Q: What does DFT (r2SCAN) give for the Ga_As–Mg_Ga pair in cubic GaAs (charge -1, atom: Mg with 3 As at 2.52 to 2.53 Å and 1 Ga at 2.93 Å, part of the defect)?
A: The Bader charge of Mg (ground state) is 1.50 e.

Task: estimate the LAK on r2SCAN geometries result for an O atom (bonded to 2 In and 2 Zn at 1.85 to 2.18 Å) in amorphous indium-zinc oxide (1:2 In:Zn) (no defects, quench #7) (remark: such values missed their lab check; a learned potential made the glass).
Answer: quadrupole coupling C_Q of ¹⁷O -2.08 MHz

Q: What does r2SCAN on PBEsol geometries give for randomly placed Zn atoms on Al sites in Al3Sc (Pm-3m) (5.8 per 100 lattice sites, or 8% of the Al sites)?
A: The rough share of the projected density of states at the Fermi level (on Sc) is 71 %, the rough share of the projected density of states at the Fermi level (on Al) is 24 % and the rough share of the projected density of states at the Fermi level (on Zn) is 5 %.

Q: What does r2SCAN with HSE06 band edges give for W_i in ordered Ga0.75Al0.25P (P-43m) (ordered alloy) (remark: a lower state may be missing; a charge may not be stable)?
A: The highest stable charge is 3 e.

Task: estimate the rev-vdW-DF2 result for an ordered monolayer of the phosphonic acid C10H6F17O3P (R-PO(OH)2 → RPO3H* + ½ H2, R = 1H,1H,2H,2H-perfluorodecyl) on clean ruthenium (0001) surface (packing density 2.65 molecules/nm², 1 per supercell) (remark: this kind of calculation missed its lab check; such tilts were far too large).
Answer: tilt of the tails from the surface normal 50 degrees

Q: What does PBEsol on r2SCAN+rVV10 geometries give for a free-standing (-111) film of 6 cation layers cut from monoclinic (P21/c) ZrO2 (bare, doped with 2 Lu for Zr and 1 O vacancy per 44 Å² cell, dopants in the outermost cation layer) (remark: not checked against measurements)?
A: The solution energy (taking up bixbyite Lu2O3 and giving off monoclinic ZrO2) is -0.064 eV per Lu and the change on doping in the vacuum-level step (face near the dopants minus far face) is -0.77 eV.

Task: estimate the PBEsol ΔSCF on r2SCAN+rVV10 geometries result for an N atom (bonded to 2 H and N, and to Hf of the surface; one of 2 alike) of intact adsorbed N2H4 on amorphous HfO2 with 6.7 F atoms/nm² (at a coverage of 0.84/nm²) (remark: not checked against measurements; one small patch, and a learned potential made the glass; the surface is metastable, as it has a lower form; a bond of the surface opens).
Answer: core-level N 1s binding-energy shift (relative to N bonded to 2 H and N in gaseous N2H4) 1.41 eV

Task: estimate the harmonic transition-state theory on r2SCAN+rVV10//rev-vdW-DF2 result for the reaction MoHCp(CO)* → MoH(Cp)* + CO* on Mo(110) (remark: the same calculation in rev-vdW-DF2 missed its lab check on barriers; only an estimate, as no saddle converged).
Answer: log10 of the forward rate constant in s⁻¹ (200 °C) 3.2, log10 of the forward rate constant in s⁻¹ (300 °C) 5.0 and log10 of the forward rate constant in s⁻¹ (400 °C) 6.3

Q: What does r2SCAN+rVV10//rev-vdW-DF2 give for Al(CH3)/Rh(100) (supercell area of 1.16 nm²) (remark: not checked against measurements; the surface itself rearranges; a forced packing, past saturation)?
A: The mean formation energy per adsorbate (13.8 per nm², against Al(s), CH4(g) and H2(g)) is -0.42 eV.

Task: estimate the DFT (r2SCAN) result for B on Ge's site in alpha-quartz GeO2 (P3121) (charge -1, C2 symmetry, local vibrational mode: the 2nd highest of 4, in a phonon gap) (remark: its lab check passed, but had no case like this).
Answer: harmonic wavenumber 785 cm-1 and harmonic wavenumber (¹⁰B in place of ¹¹B at the defect's B) 799 cm-1

Task: estimate the RPBE on rescaled r2SCAN geometries result for interstitial S in Ni3Si (Pm-3m) (most stable site, S next to 6 Ni and 2 Si, S taken from H2S with release of H2) (remark: not checked against measurements; the small cell strains the interstitial, raising its energy).
Answer: solution energy (without zero-point energy) 4.06 eV and solution energy (with zero-point energy from r2SCAN) 4.00 eV

Q: What does DFT (r2SCAN) give for sphalerite-type ZnO with Si occupying 4.17% of the cation sublattice and compensating vacancies occupying 4.17% of it (unstressed, disorder represented by a single Zn44Si2O48 quasirandom cell) (remark: not checked against measurements)?
A: The energy relative to the wurtzite phase is 19.7 meV per formula unit.

Task: estimate the r2SCAN on HSE06 geometries result for Ru_Ga in wurtzite GaN (charge -1, spin 2, about Cs symmetry, nucleus: N with 3 Ga at 1.90 Å and 1 Ru at 2.15 Å, 2.15 Å from the atom with the most spin, mean of 2 alike) (remark: the ground state is unsure; in a test radical the isotropic part was over 25% off the all-electron value).
Answer: isotropic ¹⁴N hyperfine coupling a 6.70 MHz and axial ¹⁴N hyperfine coupling b (A∥ = a + 2b) 0.88 MHz

Task: estimate the binary-encounter-Bethe (BEB) theory on G0W0 levels//ωB97X-D3(BJ) result for gaseous ZrCp2 (name: bis(cyclopentadienyl)zirconium) (remark: not checked against measurements).
Answer: peak total electron-impact ionization cross section 32.0 Å² and electron energy at the peak of the ionization cross section 66 eV

Q: What does PBEsol on rescaled r2SCAN geometries give for a freestanding 0.69 nm (111) film of AuAl2 (Fm-3m) (6-atomic-layer slab, both surfaces Al-terminated, unrelaxed spacing of 0.87 Å to the subsurface Au layer, T = 300 K, transport along [10-1]) (remark: not checked against measurements)?
A: The ballistic conductance per width (Fermi level shifted by -0.2 eV) is 6.97 G₀/nm, the ballistic conductance per width (Fermi level shifted by -0.1 eV) is 6.30 G₀/nm, the ballistic conductance per width (Fermi level shifted by +0.1 eV) is 7.81 G₀/nm and the ballistic conductance per width (Fermi level shifted by +0.2 eV) is 6.78 G₀/nm.

Task: estimate the hybrid DFT (HSE06) result for substitutional F at the O site in amorphous InGaZnO4 (site: O, original bonds: O–Ga 1.83 Å, O–Ga 1.85 Å, O–Zn 1.96 Å) (remark: a learned potential made the glass; not checked against measurements; one site in one model; includes a lasting rearrangement of the glass).
Answer: Fermi level, counted upwards from the conduction band minimum, at which the ion takes two electrons and parts into a neutral O vacancy and a distant ion (charge +1) 0.31 eV

Task: estimate the r2SCAN on HSE06 geometries result for Mn_Si in sinoite (Si2N2O) (charge -1, spin 2, about C1 symmetry, nucleus: Si with 1 O at 1.63 Å and 3 N at 1.68 to 1.73 Å, 2.96 Å from the atom with the most spin).
Answer: net spin on the atom (in its Voronoi cell) 0.011 electrons

Task: estimate the DFT (PBEsol) result for Nb-substituted SrZrO3 perovskite (2 Nb replacing Zr, 1 Sr vacancy, 8-f.u. cell) (lowest-energy config. found, stress = 0, SG P1, pseudocubic a ≤ b ≤ c) (remark: not checked against measurements; includes local shifts around the defects).
Answer: mean polar displacement of Zr along a 0.005 Å, mean polar displacement of Zr along b 0.010 Å and mean polar displacement of Zr along c 0.030 Å

Q: What does optB86b-vdW on r2SCAN geometries give for Os_Si in Pd2Si (P-62m) (lowest-energy inequivalent site) (remark: not checked against measurements)?
A: The solution energy (against bulk Os and bulk Si) is 4.31 eV.

Q: What does RPBE give for Pd diffusion along the coincidence interface of Rh(111) with Al-terminated α-Al2O3(0001) (matched at 3:1 surface cells, rotated by 30°, Al2O3 strained by -2.2% and -2.2%) (remark: the same calculation in r2SCAN missed its lab check; an idealized interface; the cell's two interfaces act on each other across the thin layer)?
A: The energy of the substitutional Pd above the most stable state of Pd there is 0.00 eV and the energy of the pair of substitutional Pd and a vacancy on Rh sites above the most stable state of Pd there is 0.78 eV.

Task: estimate the r2SCAN ΔSCF on r2SCAN+rVV10 geometries result for a C atom (in C2H5Zn; bonded to 2 H, C and Zn) of reacted ZnEt2 (split into C2H5Zn (on F) and C2H5 (on Al)) on AlN(0001), with three F for every four top Al atoms (coverage 1.00 per nm²) (remark: not checked against measurements; the slab has an unscreened polarization field; other products may be lower).
Answer: core-level C 1s binding-energy shift (relative to C bonded to 2 H, C and Zn in gaseous ZnEt2) -0.57 eV, initial-state part of the C 1s shift (relative to C bonded to 2 H, C and Zn in gaseous ZnEt2) 0.26 eV and final-state (screening) part of the C 1s shift (relative to C bonded to 2 H, C and Zn in gaseous ZnEt2) -0.83 eV

Task: estimate the HSE06 ΔSCF result for an O atom (bonded to 4 Al at 1.88 to 2.17 Å; 2.4 Å from the defect's centre; 3.2 Å into the amorphous Al2O3 from the interface at the N face (000-1) of Al0.25Ga0.75N) at an O vacancy (charge 0; 1.7 Å into the amorphous Al2O3 from the interface at the N face (000-1) of Al0.25Ga0.75N) in a stack of Al2O3/Al0.25Ga0.75N(0001) interface (remark: atoms' shifts narrowly missed their lab check; one small model of the interface; the glass has partly ordered; atoms move off their sites; a bond of the stack has broken).
Answer: core-level O 1s binding-energy shift (relative to the mean line inside the amorphous Al2O3 without the defect) 1.35 eV

Task: estimate the LAK on r2SCAN geometries result for an O atom (neighbours Ga at 1.77 Å (which has 4 O), Ga at 1.83 Å (4 O), Ga at 2.19 Å (6 O); 3.29 Å from the defect) at an O vacancy holding one H (charge +1; as H on metal; the missing O was bonded to 3 Ga; nearest metals Ga at 1.7 Å, Ga at 1.9 Å, Ga at 2.8 Å, Ga at 2.9 Å and Ga at 3.2 Å) in amorphous Ga2O3 (remark: such values missed their lab check; a learned potential made the glass).
Answer: quadrupole coupling C_Q of ¹⁷O 4.94 MHz and field-gradient asymmetry η 0.80

Task: estimate the PBEsol on r2SCAN+rVV10 geometries result for a free-standing (001) slab of monoclinic (P21/c) ZrO2 with 6 cation layers (dopants in the second cation layer: 1 Hf for Zr in a bare 2×1 cell of 54 Å²) (remark: not checked against measurements).
Answer: solution energy (taking up monoclinic HfO2 and giving off monoclinic ZrO2) -0.002 eV per Hf and change on doping in the vacuum-level step (face near the dopants minus far face) 0.02 eV

Q: What does PBEsol with a finer k-mesh on r2SCAN+rVV10 geometries give for a shorted capacitor of polar (Pca21) Hf0.5Zr0.5O2 (001) between Ti-ended TiN(111) electrodes (10 cation planes thick, ordered alloy, rock-salt TiN strained to fit the film, abrupt single-domain model, polarization counted from cubic fluorite) (remark: the same calculation in r2SCAN+rVV10 missed its lab check; includes any change in the interface's bonding)?
A: The change in the electron barrier on polarization switching (pointing away from the electrode minus toward it) is 0.38 eV.

Q: What does r2SCAN+rVV10 give for an α-In2Se3-type monolayer of GaInSe2Te (Se-Ga-Te-In-Se from the bottom) (the polar form is the one with its fourfold metal below, in a form that is polar, but stacked as AbBaC, on its own relaxed lattice) (remark: not checked against measurements; rough, as the gap is nearly or fully closed; the gap closes away from the polar form, so it's sensitive to the k-mesh)?
A: The energy relative to the polar form is -3.69 meV per 5-atom cell.

Q: What does r2SCAN+rVV10 give for the etch step *RuF2 + *F → RuF3(g) (the Ru is an adatom, and takes F from the terrace) on RuAl(110) with 1.0 F per nm² on the terrace (1.00 nm² supercell) (remark: r2SCAN+rVV10's magnetism here may be an artefact)?
A: The Ru-F distance at the transition state (a bond that the reaction forms) is 2.41 Å, the Al-F distance at the transition state (a bond that the reaction breaks) is 2.60 Å, the Ru-F distance at the transition state (a bond that the reaction breaks) is 4.17 Å and the lower bound on the transition state's imaginary frequency is 165 cm-1.

Q: What does r2SCAN-D4/SMD//B3LYP-D4 give for the aqueous oxidation of the Si-H bond of SiF3-H by H2O2 with HF (3 further explicit waters, etchant at 1 mol/L, its parts already together, multistep oxidation) (remark: this method missed its lab check; the change with temperature is unreliable)?
A: The log10 of the Eyring rate per bond in s⁻¹ (80 °C, 1 mol/L of preassociated etchant) is 6.8.

Task: estimate the r2SCAN + T-matrix and Boltzmann transport result for H_i in AlSb (F-43m) (charge state +1, free-carrier scattering neglected, defect concentration 1 × 10²⁰ cm⁻³) (remark: this method missed its lab check on dopants that give free carriers; the defect's scattering is probably a little low; rough, as an atom is too loosely held to be harmonic).
Answer: lattice thermal conductivity at 200 K 54.1 W/(m K), lattice thermal conductivity at 400 K 29.5 W/(m K) and lattice thermal conductivity at 600 K 19.7 W/(m K)

Q: What does hybrid DFT (HSE06) give for Ag_i in sphalerite ZnSe (chemical potentials referenced to the elemental phases) (remark: a lower state may be missing; not checked against measurements)?
A: The formation energy with Fermi level in mid gap is 1.57 eV, the most stable charge with Fermi level in mid gap is 1 e and the formation energy with Fermi level at valence band top (charge +1) is 0.35 eV.

Task: estimate the transition-state theory with Eckart tunneling on r2SCAN-D4//ωB97X-D3(BJ) result for the gas-phase silylation Ti(CH3)2Cp2 + Si2H6 → Ti(SiH3)(CH3)Cp2 + SiH3CH3 (remark: not checked against measurements; part of the path wasn't followed, so the barrier may be higher).
Answer: log10 of the rate constant in cm³ molecule⁻¹ s⁻¹ (100 °C, high-pressure limit) -41.1, log10 of the rate constant in cm³ molecule⁻¹ s⁻¹ (200 °C, high-pressure limit) -35.5, log10 of the rate constant in cm³ molecule⁻¹ s⁻¹ (300 °C, high-pressure limit) -31.9 and log10 of the rate constant in cm³ molecule⁻¹ s⁻¹ (400 °C, high-pressure limit) -29.4

Q: What does hybrid DFT (HSE06) give for the Zn_Al–Zn_Al pair in alpha-Al2O3 (charge 0, spin 1, about Ci symmetry, nucleus: O with 3 Al at 1.83 to 1.94 Å and 1 Zn at 1.91 Å, 3.01 Å from the atom with the most spin, mean of 2 alike) (remark: HSE06, which gave the structure, may spread the hole too far)?
A: The isotropic ¹⁷O hyperfine coupling a is -3.63 MHz, the axial ¹⁷O hyperfine coupling b (A∥ = a + 2b) is -3.74 MHz, the quadrupole coupling eQVzz/h of ¹⁷O is 2.40 MHz, the field-gradient asymmetry η is 0.53, the net spin on the atom (in its Voronoi cell) is 0.041 electrons and the net s spin on the atom (in its PAW sphere) is 0.001 electrons.